With r2SCAN ΔSCF on r2SCAN+rVV10 geometries, we obtain for a surface Ru atom (bonded to 9 Ru, and to 2 C of the adsorbate; 0.2 Å above the adsorbate-free surface's top heavy atom) beside the adsorbed product of the step Ru(dmbd)(CO)3 → Ru(dmbd)(CO)2* + CO* (dmbd = 2,3-dimethylbutadiene) on adsorbate-free Ru (0001) facet (surface concentration Γ = 0.99 nm⁻²) (remark: its lab check passed, but had no case like this; the product may have lower forms) a core-level Ru 3d5/2 binding energy (from the Fermi level, calibrated to one measured line) of 279.74 eV, a core-level Ru 3d5/2 binding-energy shift (relative to the substrate's own line) of -0.26 eV, an initial-state part of the Ru 3d5/2 shift (relative to the substrate's own line) of -0.32 eV and a final-state (screening) part of the Ru 3d5/2 shift (relative to the substrate's own line) of 0.06 eV.